Simulation summary

N/Ge(100), coverage 3.1 N nm⁻², adsorbed on the clean p(2×2) buckled-dimer reconstruction, lateral cell area of 1.28 nm² by r2SCAN+rVV10 (remark: a rebuilt layer, which a real surface needn't reach; from a provisional projection) → baseline mean ICOHP per surviving Ge–Ge back bond, prior to modification, surface Ge that goes on to bond 1 added N -4.83 eV, mean ICOHP per intact Ge–Ge back bond in the modified surface, surface Ge carrying 1 added N -4.77 eV